Computed values

Q: What does r2SCAN + Landauer transport give for the silver-containing Σ = 7 (321)[-111] symmetrical tilt boundary in face-centred cubic Ir (substituted for Ir, areal solute concentration 3.62 atoms/nm²) (remark: this method missed its lab check on pure metals' clean boundaries; the solute changed the boundary's structure; the functionals differ widely on the added resistance; may not be converged)?
A: The Δγ_GB (specific resistance change from the clean GB) is -0.084 fΩ m², the RA product is 0.671 fΩ m², the R̄ is 57.4 % and the Landauer conductance per unit area is 0.8546 ×10¹⁵ S/m².

Task: estimate the PBEsol + Landauer transport result for H at the Σ3 (112)[1-10] coherent twin boundary in bcc W (interstitial solute, 8.13×10¹⁴ atoms/cm²) (remark: the same calculation in r2SCAN missed its lab check on pure metals' clean boundaries; may not be converged).
Answer: Δγ_GB (specific resistance change from the clean GB) 0.053 fΩ m², RA product 1.02 fΩ m², R̄ 48.3 % and Landauer conductance per unit area 0.4755 ×10¹⁵ S/m²

Q: What does LAK + Landauer transport give for the N-doped Σ13 (510)[001] symmetric tilt GB in fcc Cu (interstitial solute, 1.02×10¹⁴ atoms/cm²) (remark: the same calculation in r2SCAN missed its lab check on pure metals' clean boundaries; may not be converged)?
A: The Δγ_GB (specific resistance change from the clean GB) is 0.155 fΩ m², the RA product is 0.270 fΩ m², the R̄ is 23.3 % and the Landauer conductance per unit area is 0.8632 ×10¹⁵ S/m².